Simulation summary

With RPBE//rev-vdW-DF2, we obtain for conversion of surface-bound cyclo[C(C(C)(CH3))CHCHC(CH2)CHCH] to cyclo[C(C(C)(CH3))CHCHC(CH)CHCH] by O adatoms, with OH* as co-product, on Ru(10-11) a ΔE‡ from the separately adsorbed reactants of 1.39 eV.
Calculations on the reaction Ti(N(CH3)2)2Cl* + Al(CH3)2Cl2* → Ti(N(CH3)2)2(CH3)Cl* + Al(CH3)Cl2* on Al-terminated Al3Ti(110) with RPBE//rev-vdW-DF2 (remark: only an estimate, as no saddle converged) yield a ΔE‡ from the separately adsorbed reactants of 1.66 eV.
With RPBE//rev-vdW-DF2, we obtain for the step H2(ad) + F(ad) → HF(ad) + H(ad) on the Si termination of PtSi(011) (axis convention b < a < c) a ΔE‡ from the separately adsorbed reactants of 1.77 eV.
Calculations on the surface reaction CH3CH2OH(ads) + F(ads) → CH3CH2O(ads) + HF(ads) on Mo(110) bearing 10.7 preadsorbed F per nm² (surface cell area 1.12 nm²) with optB88-vdW//rev-vdW-DF2 (remark: the same calculation in rev-vdW-DF2 missed its lab check on clean surfaces' barriers; the layer rearranges into a higher form than its reference, and a lower one may exist; the layer has a lower arrangement that the search missed) yield a ΔE‡ from the separately adsorbed reactants of 0.89 eV.
With r2SCAN+rVV10//rev-vdW-DF2, we obtain for the surface step MoOCl4* + H* ⟶ MoOCl3* + HCl* on Mo5Si3(110) terminated by Si (remark: the same calculation in rev-vdW-DF2 missed its lab check) a ΔE‡ from the separately adsorbed reactants of 2.22 eV.
With r2SCAN+rVV10//rev-vdW-DF2, we obtain for the elementary step Ti(CH3)Cl3* + AlCl2* → Ti(CH3)Cl2* + AlCl3* on the Al-terminated (110) surface of γ-TiAl (remark: the same calculation in rev-vdW-DF2 missed its lab check; the slab's lower magnetic state isn't used) a ΔE‡ from the separately adsorbed reactants of 0.40 eV.
With RPBE//rev-vdW-DF2, we obtain for the reaction Rh(CH2CHCHCH2)(Cp)* + O* → Rh(CH2CHCCH2)(Cp)* + OH* on Rh(211) a ΔE‡ from the separately adsorbed reactants of 1.44 eV.
With r2SCAN+rVV10//rev-vdW-DF2, we obtain for the reaction CH3N(C)CH2CH(CH3)O* + O* → CH3N(C)CH2CH(CH2)O* + OH* on the Ni(111) surface (remark: the same calculation in rev-vdW-DF2 missed its lab check) a ΔE‡ from the separately adsorbed reactants of 1.72 eV.
With rev-vdW-DF2, we obtain for the elementary step MoBr4(ads) + H(ads) → MoBr3(ads) + HBr(ads) on tetragonal MoSi2(112) with Si termination (remark: this method missed its lab check; only an estimate, as no saddle converged; further bonds break past the saddle) a ΔE‡ from the separately adsorbed reactants of 1.37 eV.
Calculations on the reaction N2H4* + O* → NH2NH* + OH* on the W(110) surface with RPBE//rev-vdW-DF2 (remark: the barrier may be too low, as DFT didn't follow the whole path) yield a ΔE‡ from the separately adsorbed reactants of 0.63 eV.
Calculations on the reaction IrF* + H* → Ir* + HF* on Ir(111) with RPBE//rev-vdW-DF2 (remark: the saddle is only one stage's, and another may be higher; DFT didn't follow the whole path) yield a ΔE‡ from the separately adsorbed reactants of 1.61 eV.
Calculations on the reaction Ir(Cp)* + H* → Ir* + CpH* on Al/Ir-terminated IrAl(110) with r2SCAN+rVV10//rev-vdW-DF2 (remark: the same calculation in rev-vdW-DF2 missed its lab check; only an estimate, as no saddle converged) yield a ΔE‡ from the separately adsorbed reactants of 2.97 eV.
With r2SCAN+rVV10//rev-vdW-DF2, we obtain for the surface reaction RuCl4(ads) + SiH3(ads) → RuCl3(ads) + SiH3Cl(ads) on the Ru/Si-terminated (110) surface of CsCl-type RuSi (remark: the same calculation in rev-vdW-DF2 missed its lab check; the saddle is only one stage's, and another may be higher; DFT didn't follow the whole path) a ΔE‡ from the separately adsorbed reactants of 0.50 eV.
With optB88-vdW//rev-vdW-DF2, we obtain for the reaction CH3CH(CH3)NC(CH3)NC(CH2)CH3* + O* → CH3CH(CH2)NC(CH3)NC(CH2)CH3* + OH* on the Cu(111) surface (remark: the same calculation in rev-vdW-DF2 missed its lab check) a ΔE‡ from the separately adsorbed reactants of 1.19 eV.
With RPBE//rev-vdW-DF2, we obtain for acac_ad + H2O_ad → Hacac_ad + OH_ad on the (0001) surface of Co (Hacac: acetylacetone (enol), acac: acetylacetonate) a ΔE‡ from the separately adsorbed reactants of 0.52 eV.
With rev-vdW-DF2, we obtain for the reaction Ni(CH2CHCH2)(Cp)* + H* → Ni(Cp)* + CH3CHCH2* on Si-terminated NiSi2(111) (remark: this method missed its lab check; only an estimate, as no saddle converged) a ΔE‡ from the separately adsorbed reactants of 1.40 eV.